Simulation summary

crystal	space group	theory	remark	net magnetization [Bohr magnetons per atom]
RbLiO	P21/m	HSE06 hybrid DFT	-	0.00
praseodymium gallate	No. 167	HSE06 hybrid DFT	4f moments left out	0.00
LiBi3O8	No. 14	r2SCAN meta-GGA	-	0.00
Ti5Re3Pt	P3m1	DFT-LDA	-	0.00